Computed values

Crystal, Case, Functional, Remark, Result
α-cristobalite SiO2(101) terminated by 4.9 non-geminal single silanol groups per nm², "reaction O-Hf(C5H5)(NMe2)2* + H2O → O-Hf(NMe2)2(OH)* + CpH (co-reactant's ligand exchange; following O-H* + HfCp(NMe2)3 → O-Hf(C5H5)(NMe2)2* + HNMe2; the grafted Hf is bonded to one O of the surface), 1.63 nm² cell", HSE06-D3(BJ)//r2SCAN+rVV10, not checked against measurements, "E_ads of the unreacted molecule (negative = bound) -0.76 eV; reaction energy from separated reactants to separated products 0.26 eV; reaction energy ΔE, separated reactants → separated products, at the most favorable site found 0.19 eV; E(adsorbed products) − E(separated reactants), before desorption -0.28 eV; ΔE_des of the gaseous product 0.54 eV"
"Si(100)-(2×1), with one OH and one H on each dimer, and every OH on the same side of the row", "reaction O-H* + SiH2Cl2 → O-SiH2Cl* + HCl (first ligand exchange), 1.18 nm² cell", HSE06-D3(BJ)//r2SCAN+rVV10 with a CCSD(T) cluster correction, not checked against measurements, "binding energy of the reactant to the surface (negative if bound) -0.54 eV; reaction energy from separated reactants to separated products -0.54 eV; energy of reaction with all products still adsorbed, relative to the isolated reactants -0.76 eV; energy required to desorb the gaseous product 0.22 eV"